DFT results

[DD-PBE0 on HSE06 geometries] m-zirconia, H–Ta defect pair (H_i–Ta_Zr), charge -1, spin 1/2, about C1 symmetry, nucleus: Ta with 1 H at 1.81 Å and 7 O at 2.07 to 2.32 Å, part of the defect and with the most spin (remark: transition-metal guests' couplings missed their lab check; the orbital term is left out, and may be large; the isotropic part lacks core polarization): ¹⁸¹Ta anisotropic hyperfine parameter b (A∥ = a + 2b) = -66.6 MHz
[PBEsol on HSE06 geometries] monoclinic HfO2 in P21/c, C on O's site next to Ta on Hf's site, charge 0, spin 1/2, on the O site with 4 Hf at a mean 2.20 Å, about C1 symmetry, nucleus: Ta with 6 O at 1.96 to 2.26 Å and 1 C at 2.03 Å, part of the defect, 2.03 Å from the atom with the most spin (remark: transition-metal guests' couplings missed their lab check; this charge is never the stable one; the isotropic part lacks core polarization): ¹⁸¹Ta anisotropic hyperfine parameter b (A∥ = a + 2b) = 4.00 MHz
[DD-PBE0 on HSE06 geometries] HZO in Pc, Ta–La defect pair (Ta_Hf–La_Hf), polar orthorhombic phase, Hf and Zr in alternate (001) planes, charge +1, spin 1/2, about C1 symmetry, nucleus: Ta with 7 O at 1.87 to 2.27 Å, part of the defect, 3.75 Å from the atom with the most spin (remark: transition-metal guests' couplings missed their lab check; a lower, rearranged state exists; the isotropic part lacks core polarization): ¹⁸¹Ta anisotropic hyperfine parameter b (A∥ = a + 2b) = -0.12 MHz